We ran DFT-HSE06 on Na2CoAuO4 (space group Amm2) and found that its sizes of the largest moments within atomic spheres (Co) is 1.68 μB. When CsSr2PuO5 (space group #71) is calculated with DFT-r2SCAN, the distance to the next valence band of its spin is 0.12 eV. When CsTl2MgCl5 (space group #71) is calculated with r2SCAN+rVV10, the electron density of states mass is 1.3 m_e, the effective density of conduction states at 300 K is 3.7e+19 per cm³, the distance to the next conduction band is 0.22 eV, the hole mass is 0.87 m_e, the hole density of states mass is 1.4 m_e and the effective density of valence states at 300 K is 4.1e+19 per cm³. We ran DFT-HSE06 on La2ZnVO6 (space group #14) and found that its calculated least direct gap is 2.89 eV.